ordered Ga0.75In0.25N (#221); PET-MAD-S 1.6 (machine-learned potential); bulk modulus 235 GPa
stannous oxide (SnO) (#225); rev-vdW-DF2; crystal density 6.786 g/cc; avg. NN distance rNN 2.545 Å; lattice parameter along the a axis 5.090 Å; minimum nearest-neighbour distance for Sn 2.545 Å; vs experiment: SnO (black tetragonal, P4/nmm): density 6.32 g/cm³
cerium hexaboride (CeB6) (#221); PET-OMat-S (machine-learned potential); lowest optical phonon frequency at Γ (imaginary shown as negative) 141.9 cm-1
chromium(III) tantalate (CrTaO4) (#65), (001) in-plane biaxial strain of -1%; MACE-MPA-0 (machine-learned potential) (remark: without LO-TO splitting); highest optical phonon frequency at Γ 816 cm-1
CoFe7N2 (P4/mmm); DFT-PBE; atomic volume 11 Å³/atom
MnCo7 (P4/mmm), -1.2% biaxial strain in the (001) plane; DFT-PBEsol; atomic volume 10 Å³/atom
KScPb2O6 (#38); DFT-r2SCAN (remark: doubtful); electronic DOS in a window of about ±0.2 eV centered on the Fermi energy 0.038 states/eV per atom
MnFe2Ni3 (P2/m); DFT-PBE; net magnetic moment μ 1.7 μB per atom
LiPtF6 (R-3), +0.75% biaxial strain in the (0001) plane; DFT-PBE; electronic DOS in a window of about ±0.2 eV centered on the Fermi energy 0.982 states/eV per atom; E_strained − E_unstrained 0.219 meV atom⁻¹; average in-plane normal stress (+ tensile, − compressive) 0.230 GPa
Cd2SeTe (P3m1); MACE-MPA-0+D3(BJ) (machine-learned potential); formation energy -0.5 eV per atom
PbGeS2 (Pmc21); HSE06@PBE; calculated direct gap Eg,dir 1.782 eV
CuAu-ordered Ga0.5Al0.5As, (001) in-plane biaxial strain of +1%; SCAN; E_strained − E_unstrained 1.746 meV atom⁻¹; average in-plane normal stress (+ tensile, − compressive) 1.173 GPa
ordered Zr0.5Ti0.5Cl4 (#3); PBE+D3(BJ) (remark: doubtful); direction-averaged hole mass mh (harmonic mean) 1.993 mₑ
Rb4PBr (#187); PBE+D3(BJ); G_VRH 5.78 GPa; modulus of elasticity (Hill average) 15.13 GPa; c11 25.22 GPa; c12 19.44 GPa; c13 4.52 GPa; c33 18.86 GPa
ordered Ga0.75Al0.25P0.75As0.25 (#8), uniaxial strain ε = -3% along [010]; MACE-MPA-0 (machine-learned potential); E_strained − E_unstrained 7.128 meV atom⁻¹; uniaxial normal stress (compression negative) -3.541 GPa
RuFeTe4 (P2/m); DFT-r2SCAN; atomic volume 22 Å³/atom
Ru5Rh (#164), (0001) in-plane biaxial strain of -2.4%; PBE+SOC; electronic DOS in a window of about ±0.4 eV centered on the Fermi energy 0.927 states/eV per atom
WMo5N6 (#12), uniaxially strained by +2% along [010], zero transverse strain; PET-OMAD-S (machine-learned potential); E_strained − E_unstrained 5.963 meV atom⁻¹; uniaxial normal stress (compression negative) 9.598 GPa
Co3Pt2Si10 (I4/mmm); DFT-r2SCAN; atomic volume 14 Å³/atom
Si4Ge3C (#215), (001) in-plane biaxial strain of -1.5%; GFN1-xTB (tight binding); DOS at EF 0.119 states/eV per atom; E_strained − E_unstrained 3.965 meV atom⁻¹; average in-plane normal stress (+ tensile, − compressive) -2.168 GPa
TaWC2 (#12), (001) in-plane biaxial strain of -0.75%; MACE-MPA-0 (machine-learned potential); atomic volume 11 Å³/atom
Heusler TiFe2Sn (#225), (001) in-plane biaxial strain of +1%; DFT-PBE (remark: doubtful); electronic DOS in a window of about ±0.2 eV centered on the Fermi energy 0.141 states/eV per atom
SnSi4Ge5 (I-4m2), -2.4% biaxial strain in the (001) plane; PET-OMat-S (machine-learned potential); atomic volume 23 Å³/atom
TiNbO4 (#113); PW91; electronic DOS in a window of about ±0.4 eV centered on the Fermi energy 0.525 states/eV per atom